DFT results

According to RPBE ΔSCF on r²SCAN+rVV10 geometries, a surface Ru atom (bonded to 9 Ru, and to W of the adsorbate; 1.3 Å below the adsorbate-free surface's top heavy atom) beside reacted WCl6 (split into Cl4W (on O and Ru) and 2 × Cl (on Ru)) on 0.25 ML O(hcp)/Ru(0001)-(2×2) (adsorption density 0.99 nm⁻²) (remark: its lab check passed, but had no case like this; other products may be lower) has a binding energy of the Ru 3d5/2 photoemission line (zero at the Fermi level, calibrated using one measured line) of 279.83 eV and an E_B(Ru 3d5/2) − E_B(substrate Ru 3d5/2) of -0.17 eV.